First-principles data

According to MACE-MPA-0 (machine-learned potential), Zn4Ag4Ge [No. 139] has a formation energy of 0.02 eV/atom.

According to r²SCAN+rVV10+SOC, Ag2Al2SSe3 [No. 5] has a formation energy of -0.77 eV/atom.

According to DFT-PBEsol, Li2CoSnS4 [I-42m] has a formation energy of -0.71 eV/atom.

According to DFT-PBEsol, AgInSn [No. 26] has a formation energy of -0.01 eV/atom.

According to DFT-HSE06, Ti3GaB4 [No. 47] (remark: doubtful: it includes the strain energy of another functional's geometry) has a formation energy of -0.93 eV/atom.

At the DFT (LDA) level, strontium indium oxide [No. 5] (remark: doubtful: it includes the strain energy of another functional's geometry) shows a formation energy of -2.14 eV/atom.

According to DFT-PBEsol, CsNa2SbSeS3 [No. 8] has a formation energy of -0.82 eV/atom.

At the DFT-HSE06 level, HfNi2Si2 [No. 139] shows a formation energy of -0.81 eV/atom.